- Heusler Pd2MnGe, (111) surface plane, top layer a half layer of Ge, then Pd: r²SCAN tensile surface stress averaged over directions 1.2 N/m
- C-type yttrium(III) oxide, oxygen–yttrium divacancy: r²SCAN lowest energy found relative to the nearest pair (charge -1, 4.0 Å apart) 1.58 eV, lowest energy found relative to the nearest pair (charge -1, 4.22 Å apart) 1.70 eV, lowest energy found relative to the nearest pair (charge -1, 4.47 Å apart) 1.81 eV, lowest energy found relative to the nearest pair (charge -1, 4.49 Å apart) 1.79 eV, lowest energy found relative to the nearest pair (charge -1, 4.5 Å apart) 1.42 eV, lowest energy found relative to the nearest pair (charge -1, 4.51 Å apart) 1.59 eV
- Hf2N2Se (P63/mmc), F on Se's site: HSE06 transition level above valence band (+1/0) 1.46 eV, transition level below conduction band (+1/0) 0.01 eV
- MgBeS2 (I-42d), Mg vacancy: r2SCAN with HSE06 band edges unpaired electrons (charge +2) 0.00, unpaired electrons (charge 0) 0.00, unpaired electrons (charge -1) 1, unpaired electrons (charge -2) 0.00
- ordered CdSe0.25S0.75 (No. 31), native S interstitial, in the growth that favours it most: r2SCAN+rVV10 with HSE06 band edges formation energy with Fermi level at valence band top (charge +2) 0.70 eV, formation energy with Fermi level at valence band top (charge +1) 0.93 eV, formation energy with Fermi level at valence band top (charge 0) 1.45 eV, formation energy with Fermi level at valence band top (charge -1) 4.03 eV, formation energy with Fermi level at valence band top (charge -2) 5.88 eV
- Ba2SiSe4 (No. 11), Se-on-Si antisite: r2SCAN+rVV10 with HSE06 band edges (remark: further charges may be stable) unpaired electrons (charge +2) 0.00, unpaired electrons (charge +1) 1, unpaired electrons (charge 0) 0.00, unpaired electrons (charge -2) 0.00, unpaired electrons (charge -4) 0.00
- GaAlP2 (P-4m2), C on P's site: HSE06 transition level above valence band (0/-1) 0.06 eV, transition level below conduction band (0/-1) 2.23 eV
- yttrium oxyfluoride (YOF) (No. 62), (101) surface plane, top layer F (out of YF), then Y (out of YF) and O: r²SCAN surface energy 0.98 J/m²
- alpha-aluminium oxide (No. 167), C on the Al site complexed with Zn on the Al site: HSE06 (remark: shallow levels aren't counted) highest stable charge 3 e
- γ-C2S (No. 62), native Si interstitial, in the growth that favours it most: r2SCAN with HSE06 band edges (remark: further charges may be stable) formation energy with Fermi level in mid gap 2.93 eV
- Ca5Ir3O12 (No. 189), dilute solid solution of cobalt: r²SCAN (remark: it replaces Ir; with a chemical potential of -1.1 eV for the replaced atom) heat of solution from its element -1.41 eV
- diamond cubic Si (Fd-3m), interstitial F next to interstitial F: HSE06 net spin moment (charge +2) 0 μB, net spin moment (charge 0) 0 μB
- CaPd5P2 (No. 71), neutral Ca vacancy defect, Ca-rich: r²SCAN defect formation energy 3.65 eV
- orthorhombic silicon diphosphide (No. 55), O on the P site, site 4g at 0.17 0.3 0: r2SCAN+rVV10 with HSE06 band edges transition level above valence band (+1/0) 1.01 eV, transition level below conduction band (+1/0) 0.87 eV, transition level above valence band (0/-1) 1.52 eV, transition level below conduction band (0/-1) 0.36 eV
- RuRh4Al5 (No. 123), (110) surface plane, top layer RuRh4Al5, then RuRh4Al5: r²SCAN outer atoms move out from slab middle (Ru) 0.03 Å, outer atoms move out from slab middle (Rh) -0.10 Å, outer atoms move out from slab middle (Al) 0.02 Å
- Y3CoSi3 (C2/m), (001) surface, ending in Y over Co and, on the other side, ending in Si over Y: r²SCAN mean surface energy 1.28 J/m², mean tensile surface stress averaged over directions 2.0 N/m